Within r2SCAN+rVV10, La4BiSe3 in I4/mmm is found to have a La 5d electron count per atom (filled states) of 2.1, a La 4f electron count per atom (filled states) of 0.2, a centroid of the occupied La 4f PDOS (EF = 0) of -2.13 eV, a Bi 6s electron count per atom (filled states) of 1.5, a centroid of the occupied Bi 6s PDOS (EF = 0) of -11.14 eV and a Bi 6p electron count per atom (filled states) of 3.6.
Within DFT-r2SCAN, Ni4Pt5 in P1, no. 1 is found to have a free-carrier plasma frequency of 4.25 eV, an rms band velocity at the Fermi level of 3.56 ×10⁵ m/s, a ρ·λ of 12.0 ×10⁻¹⁶ Ω m², a ħω_p,min of 3.91 eV, a Drude plasma energy (maximum over directions) of 4.55 eV and a resistivity scaling figure of merit ρλ for the best axis of 10.8 ×10⁻¹⁶ Ω m².